Calculated properties

We ran r²SCAN on a neutral Al-on-Mo antisite in WMo2Al (Fm-3m) (32-atom cell) and found that its mean outward displacement of first-shell atoms from the defect site is 0.039 Å and its maximum host-atom displacement is 0.055 Å.

We ran r²SCAN on V_{Co}× (next to 8 Co and 4 Cu) in orthorhombic Co₅NiCu₂ (Pmm2, no. 25) (supercell of 32 atoms) and found that its mean outward displacement of first-shell atoms from the defect site is -0.022 Å and its maximum host-atom displacement is 0.055 Å.

When a neutral Zn-on-Fe antisite in FeIr3Zn2 (Cmmm) (36-atom cell) is calculated with r²SCAN, the mean outward displacement of first-shell atoms from the defect site is 0.017 Å and the maximum host-atom displacement is 0.025 Å.

When V_{Sc}× (next to 1 Bi, 2 Ge and 3 Te) in rhombohedral Sc₈Ge₃BiTe₄ (R3̄m, no. 166) (supercell of 32 atoms) is calculated with r²SCAN, the mean outward displacement of first-shell atoms from the defect site is -0.031 Å and the maximum host-atom displacement is 0.270 Å.

When Co_{Ni}× in trigonal Co₂Pt₃Ni (P3̄, no. 147) (supercell of 36 atoms) is calculated with GGA-PBEsol, the mean outward displacement of first-shell atoms from the defect site is -0.008 Å and the maximum host-atom displacement is 0.026 Å.

When V_{Cs}× in tetragonal Cs₂MgH₄ (I4/mmm, no. 139) (supercell of 63 atoms) is calculated with r²SCAN, the mean outward displacement of first-shell atoms from the defect site is 0.082 Å and the maximum host-atom displacement is 0.097 Å.

We ran rVV10 on V_{Te}× (site 2 of 3) in trigonal ordered In₀.₂₅Ga₀.₇₅Te₀.₇₅S₀.₂₅ (P3m1, no. 156) (supercell of 32 atoms) and found that its mean outward displacement of first-shell atoms from the defect site is 0.104 Å and its maximum host-atom displacement is 0.642 Å.

When Ti_{Si}× (next to 2 Ir and 7 Ti) in orthorhombic Ti₃Ir₂Si₃ (Cmcm, no. 63) (supercell of 48 atoms) is calculated with r²SCAN, the mean outward displacement of first-shell atoms from the defect site is 0.088 Å and the maximum host-atom displacement is 0.123 Å.

When V_{Au}× (site 3 of 3) in monoclinic HfAu₅ (C2/m, no. 12) (supercell of 36 atoms) is calculated with r²SCAN, the mean outward displacement of first-shell atoms from the defect site is -0.081 Å and the maximum host-atom displacement is 0.325 Å.

When V_{Zr}× (site 3 of 3) in monoclinic Zr₈CO₃ (C2/m, no. 12) (supercell of 36 atoms) is calculated with r²SCAN, the mean outward displacement of first-shell atoms from the defect site is 0.131 Å and the maximum host-atom displacement is 0.184 Å.

We ran r2SCAN+rVV10 on V_{Te}× in rhombohedral MnNiSTe (R3m, no. 160) (supercell of 28 atoms) (remark: doubtful) and found that its mean outward displacement of first-shell atoms from the defect site is -0.693 Å and its maximum host-atom displacement is 0.759 Å.

When As_{Sb}× in rhombohedral LaYAsSb (R3m, no. 160) (supercell of 28 atoms) is calculated with r²SCAN, the mean outward displacement of first-shell atoms from the defect site is -0.091 Å and the maximum host-atom displacement is 0.104 Å.

When Sb_{Al}× (site 2 of 3) in rhombohedral GaAl₅Sb₆ (R3, no. 146) (supercell of 48 atoms) is calculated with r²SCAN, the mean outward displacement of first-shell atoms from the defect site is 0.269 Å and the maximum host-atom displacement is 0.282 Å.

When Hf_{Rh}× (site 1 of 2) in tetragonal HfNbRh₆ (P4/mmm, no. 123) (supercell of 32 atoms) is calculated with r²SCAN, the mean outward displacement of first-shell atoms from the defect site is 0.046 Å and the maximum host-atom displacement is 0.163 Å.

We ran r²SCAN on v_{Zr}× (site 3 of 4) in orthorhombic Zr₄VC₂N₃ (Imm2, no. 44) (supercell of 30 atoms) and found that its mean outward displacement of first-shell atoms from the defect site is 0.116 Å and its maximum host-atom displacement is 0.134 Å.

When a neutral Hf vacancy (site 3 of 3) in Hf3VC2As2 (P3m1) (32-atom cell) is calculated with r²SCAN, the mean outward displacement of first-shell atoms from the defect site is 0.117 Å and the maximum host-atom displacement is 0.117 Å.